Calculated properties

At the ωB97M-V/SMD//B3LYP-D4 level, the first intermediate in the aqueous oxidation of the Ge-Si bond of Ge(SiH3)F2-SiH3 (a cluster model of SiGe) by HO2⁻ (3 further explicit waters, etchant at 1 mol/L, multistep oxidation; at this point: adduct) shows a Ge-Si Wiberg bond order (bond to the leaving group) of 0.94, an intrinsic atomic orbital charge on the central Ge of 0.90 e, an intrinsic atomic orbital charge on the leaving Si of 0.44 e and a Ge-O Wiberg bond order (new bond) of 0.66.
According to optB86b-vdW, a parallel bilayer of CdI2-type ZnCl2 on H-MoTe2 in AbA BcA stacking (registry given bottom first, anions in caps, strained to a shared lattice constant a) (remark: not checked against measurements) has a computed band gap of 1.14 eV.
At the hybrid DFT (HSE06) level, AuCu3-type Ga<sub>3</sub>Lu (r2SCAN lattice parameters and atomic positions) shows a product ρλ of resistivity and mean free path (constant mean free path) of 9.11 ×10⁻¹⁶ Ω m².
According to ωB97M-V//ωB97X-D3(BJ), gaseous Zr(CH2SiMe3)Cl2 (name: dichloro(trimethylsilylmethyl)zirconium) (remark: not checked against measurements; a ground state's spin is unsure) has an adiabatic electron affinity of 1.20 eV.
At the transition-state theory on r2SCAN+rVV10 level, the reaction O-H* + Si2H6 → O-SiH2(SiH3)* + H2 on methylated amorphous SiO<sub>2</sub> with 2.8 Si-CH<sub>3</sub>/nm² and 1.4 OH/nm² (model of SiOCH) (1.45 nm² supercell, gas pressure 10 Pa) (remark: this method missed its lab check on sticking probabilities; one patch of a glass that a learned potential made; the slab may have a lower form) shows a Arrhenius activation energy of the reaction from the adsorbed state (250 °C) of 1.47 eV, a log10 of the prefactor of the reaction from the adsorbed state in s⁻¹ (250 °C) of 11.4, a log10 of the rate constant of the reaction from the adsorbed state in s⁻¹ (250 °C) of -2.8, a log10 of the reverse rate constant in s⁻¹ (250 °C) of -11.2 and a log10 of the reaction probability per collision (250 °C) of -15.1.
According to DFT (r2SCAN), the (11-20) face of Al<sub>2</sub>O<sub>3</sub> [R-3c] (corundum-type, slab thickness 16.6 Å, 1×1 cell, relaxed, cut across a 0.54 Å interlayer spacing, O termination on both faces, for O at a depth of 0.25 Å from the outermost atom) has an outward displacement from the bulk site of -0.06 Å, a lateral displacement from the bulk site of 0.05 Å, a Bader charge of -1.64 e and a shortest O-Al distance of 1.797 Å.
At the DD-RSH-CAM level, an Al<sub>i</sub> center in t-O<sub>2</sub>Zr (remark: a lower state may be missing; this method missed its lab check) shows a transition level above valence band (+3/+1) of 5.66 eV and a transition level below conduction band (+3/+1) of 1.01 eV.
According to LAK on r2SCAN geometries, an O atom (bonded to 2 In and 2 Zn; 2.71 Å from the defect) at interstitial H (charge -1; as H on metal; nearest metals In at 1.8 Å, In at 2.3 Å, Zn at 2.4 Å, Zn at 3.0 Å and Zn at 3.1 Å) in amorphous In-Ga-Zn oxide (In:Ga:Zn = 2:1:1) (remark: such values missed their lab check; a learned potential made the glass; usually not the lowest form at this charge) has a quadrupole coupling C_Q of ¹⁷O of 2.07 MHz.